{"formula": "(101) surface of α-cristobalite SiO2 with a single-silanol density of 4.9 nm⁻²", "case": "etch step (*O)2Si(OH)2 + H2O(g) → (*O)Si(OH)3 + *OH (H2O breaking the Si-O back bond; once the site has reacted with 1 H2O), in-plane cell area of 1.63 nm²", "xc": "transition-state theory on r²SCAN+rVV10", "remark": "this method missed its lab check on barriers; a higher saddle may lie on the way", "log10 of the reaction rate per free site in s⁻¹ from the gas phase at 1 Torr and 250 °C": -4.8, "log10 of the reaction rate per free site in s⁻¹ from the gas phase at 1 Torr and 600 °C": -2.3, "log base 10 of the per-second reaction rate constant of the adsorbed species at 25 °C": -10.3, "log base 10 of the per-second reaction rate constant of the adsorbed species at 250 °C": -0.8, "log base 10 of the per-second reaction rate constant of the adsorbed species at 600 °C": 4.2}
{"formula": "clean Si(001)-2×1 with −3.0% in-plane biaxial strain", "case": "reaction SiH2Cl2(g) → SiH2Cl* + Cl* (dissociative adsorption; the two halves go to the two atoms of one dimer) at whichever two nearby dimer atoms give the lowest path (bare Si and bare Si), surface supercell of 2.22 nm²", "xc": "transition-state theory on RPBE//r²SCAN+rVV10", "remark": "r2SCAN+rVV10 missed its lab check on barriers", "log10 of the reaction rate per free site in s⁻¹ from the gas at 1 Torr and 400 °C": -1.5, "log10 of the reaction rate per free site in s⁻¹ from the gas at 1 Torr and 600 °C": -0.9, "log10 of the reaction rate per free site in s⁻¹ from the gas at 1 Torr and 800 °C": -0.4, "log10 of the reaction rate per free site in s⁻¹ from the gas at 1 Torr and 1000 °C": -0.1}
{"formula": "clean Ge(100) p(2×2) with asymmetric dimers", "case": "etch step CH3F(g) → CH3 (on 1 Ge) + F (on 1 Ge) (CH3F breaking its C-F bond), cell area 1.28 nm²", "xc": "transition-state theory on HSE06-D3(BJ)//r²SCAN+rVV10", "remark": "not checked against measurements", "log10 of the reaction rate per free site (s⁻¹) from the gas at 1 Torr and 25 °C": -3.9, "log10 of the reaction rate per free site (s⁻¹) from the gas at 1 Torr and 250 °C": -1.4, "log10 of the reaction rate per free site (s⁻¹) from the gas at 1 Torr and 600 °C": 0.2, "log10 of the kinetic constant in s⁻¹ for the adsorbed molecule passing over the barrier at 25 °C": 1.3, "log10 of the kinetic constant in s⁻¹ for the adsorbed molecule passing over the barrier at 250 °C": 5.8, "log10 of the kinetic constant in s⁻¹ for the adsorbed molecule passing over the barrier at 600 °C": 8.4}
{"formula": "Si(001) surface with a 2×1 surface unit cell and Cl termination", "case": "reaction SiCl2(g) + Cl* → SiCl3* (insertion in a surface bond) at a surface Ge atom next to Ge, surface supercell of 2.36 nm²", "xc": "transition-state theory on ωB97M-V//r²SCAN+rVV10 with a CCSD(T) cluster correction", "remark": "not checked against measurements", "log10 of the reaction rate per free site in s⁻¹ from the gas at 1 Torr and 400 °C": -0.1, "log10 of the reaction rate per free site in s⁻¹ from the gas at 1 Torr and 600 °C": 0.3, "log10 of the reaction rate per free site in s⁻¹ from the gas at 1 Torr and 800 °C": 0.6, "log10 of the reaction rate per free site in s⁻¹ from the gas at 1 Torr and 1000 °C": 0.8, "log10[k(400 °C)/s⁻¹], starting from the adsorbed state": 8.8, "log10[k(600 °C)/s⁻¹], starting from the adsorbed state": 9.5}
{"formula": "pristine TiN(100) surface", "case": "etch step *NH + HBr(g) → Br (on 1 Ti) + *NH-H (HBr splitting its H-Br bond; once the site has reacted with 1 HBr), cell area 1.16 nm²", "xc": "transition-state theory on r²SCAN+rVV10", "remark": "not checked against measurements", "log10 of the reaction rate per free site (s⁻¹) from the gas at 1 Torr and 250 °C": 4.3, "log10 of the reaction rate per free site (s⁻¹) from the gas at 1 Torr and 600 °C": 3.8, "log10 of the kinetic constant in s⁻¹ for the adsorbed molecule passing over the barrier at 25 °C": 3.5, "log10 of the kinetic constant in s⁻¹ for the adsorbed molecule passing over the barrier at 250 °C": 7.6, "log10 of the kinetic constant in s⁻¹ for the adsorbed molecule passing over the barrier at 600 °C": 9.7}
{"formula": "β-Si3N4(0001) with surface group densities of 6.0 nm⁻² for NH2 and 6.0 nm⁻² for NH", "case": "etch step (*N)2(*NH)Si(CH3) + HF(g) → (*N)2SiF(CH3)···*NH2 (HF adding across the Si-N back bond (to *NH)), in-plane cell area of 1.50 nm²", "xc": "transition-state theory on r²SCAN+rVV10", "remark": "this method missed its lab check on barriers; a higher saddle may lie on the way", "log10 of the reaction rate per free site in s⁻¹ from the gas phase at 1 Torr and 250 °C": -4.3, "log10 of the reaction rate per free site in s⁻¹ from the gas phase at 1 Torr and 600 °C": -1.6, "log base 10 of the per-second reaction rate constant of the adsorbed species at 25 °C": -12.2, "log base 10 of the per-second reaction rate constant of the adsorbed species at 250 °C": -1.6, "log base 10 of the per-second reaction rate constant of the adsorbed species at 600 °C": 4.0}
{"formula": "bare GaN(11-20) surface", "case": "reaction H2O(g) → OH* + H* (dissociative adsorption; OH goes to the Ga atom and H to the N atom) at two bonded surface atoms (bare Ga and bare N), surface supercell of 1.14 nm²", "xc": "transition-state theory on rev-vdW-DF2//r²SCAN+rVV10", "remark": "r2SCAN+rVV10 missed its lab check on barriers", "log10 of the reaction rate per free site in s⁻¹ from the gas at 1 Torr and 700 °C": 4.0, "log10 of the reaction rate per free site in s⁻¹ from the gas at 1 Torr and 900 °C": 3.8, "log10 of the reaction rate per free site in s⁻¹ from the gas at 1 Torr and 1100 °C": 3.6, "log10[k(700 °C)/s⁻¹], starting from the adsorbed state": 8.2, "log10[k(900 °C)/s⁻¹], starting from the adsorbed state": 9.1, "log10[k(1100 °C)/s⁻¹], starting from the adsorbed state": 9.8}
{"formula": "otherwise H-covered InN(0001)", "case": "reaction NH3(g) + CH3* → NH2* + CH4(g) (exchange with a surface group; the molecule's H atom bonds to the surface group's C atom, and the rest of the molecule stays on the surface) at a surface In atom, H on three top atoms in four, a neighbouring In bears H, 1.30 nm² cell", "xc": "transition-state theory on r²SCAN+rVV10", "remark": "not checked against measurements", "log10 of the reaction rate per free site in s⁻¹ from the gas at 1 Torr and 550 °C": 3.5, "log10 of the reaction rate per free site in s⁻¹ from the gas at 1 Torr and 700 °C": 3.3, "log10[k(400 °C)/s⁻¹], starting from the adsorbed state": 3.2, "log10[k(550 °C)/s⁻¹], starting from the adsorbed state": 4.9, "log10[k(700 °C)/s⁻¹], starting from the adsorbed state": 6.1}
{"formula": "bare (10-10) surface of wurtzite ZnO", "case": "etch step CH3Cl(g) → CH3 (on 1 O) + Cl (on 2 Zn) (CH3Cl breaking its C-Cl bond), in-plane cell area of 1.34 nm²", "xc": "transition-state theory on r²SCAN+rVV10", "remark": "not checked against measurements", "log10 of the reaction rate per free site in s⁻¹ from the gas phase at 1 Torr and 250 °C": -2.4, "log10 of the reaction rate per free site in s⁻¹ from the gas phase at 1 Torr and 600 °C": -0.3, "log base 10 of the per-second reaction rate constant of the adsorbed species at 25 °C": -7.8, "log base 10 of the per-second reaction rate constant of the adsorbed species at 250 °C": 0.7, "log base 10 of the per-second reaction rate constant of the adsorbed species at 600 °C": 5.3}
{"formula": "hydroxylated monoclinic ZrO2(-111), with 2.3 terminal OH, 2.3 bridging OH and 2.3 H2O per nm²", "case": "reaction O-H* + GaMe3 → O-GaMe2* + CH4 (first ligand exchange), surface supercell of 1.33 nm²", "xc": "transition-state theory on r²SCAN+rVV10", "remark": "this method missed its lab check on barriers", "log10 of the reaction rate per free site in s⁻¹ from the gas at 1 Torr and 200 °C": 3.8, "log10 of the reaction rate per free site in s⁻¹ from the gas at 1 Torr and 300 °C": 3.1, "log10 of the reaction rate per free site in s⁻¹ from the gas at 1 Torr and 400 °C": 2.6}
{"formula": "bare Si(001)-2×1 surface with one As atom occupying the closest equivalent top-layer position that has no bond to the site", "case": "reaction SiH3CH3(g) → SiH2CH3* + H* (dissociative adsorption) at the two atoms of one dimer (bare Si and bare Si), surface supercell of 2.36 nm²", "xc": "transition-state theory on RPBE//r²SCAN+rVV10", "remark": "r2SCAN+rVV10 missed its lab check on barriers", "log10 of the reaction rate per free site in s⁻¹ from the gas at 1 Torr and 400 °C": -1.1, "log10 of the reaction rate per free site in s⁻¹ from the gas at 1 Torr and 600 °C": -0.4, "log10 of the reaction rate per free site in s⁻¹ from the gas at 1 Torr and 800 °C": 0.1, "log10 of the reaction rate per free site in s⁻¹ from the gas at 1 Torr and 1000 °C": 0.5}
{"formula": "bare AlN(0001)-2×2 surface with Al adatoms", "case": "reaction GeH4(g) → GeH3* + H* (dissociative adsorption; GeH3 goes to the Al rest atom and H to the Al adatom) at an adatom and the nearest rest atom (bare Al and bare Al), surface supercell of 1.00 nm²", "xc": "transition-state theory on RPBE//r²SCAN+rVV10", "remark": "r2SCAN+rVV10 missed its lab check on barriers; one fragment hasn't reached its own site", "log10 of the reaction rate per free site in s⁻¹ from the gas at 1 Torr and 1100 °C": 2.1, "log10 of the reaction rate per free site in s⁻¹ from the gas at 1 Torr and 1350 °C": 2.3, "log10 of the reaction rate per free site in s⁻¹ from the gas at 1 Torr and 1600 °C": 2.5}